First-principles data

With HSE06, we obtain for CoAl8 (I4/mmm, #139) a density of states N(E) averaged over approximately EF ± 0.2 eV of 0.449 states/eV per atom.
Calculations on Y2Ga2Se (R-3m, #166) (biaxially strained by +3% in the (0001) plane) with LDA yield a density of states N(E) averaged over approximately EF ± 0.2 eV of 0.263 states/eV per atom, a strain energy per atom of 21.00 meV atom⁻¹ and a mean in-plane normal stress in the tension-positive convention of 5.096 GPa.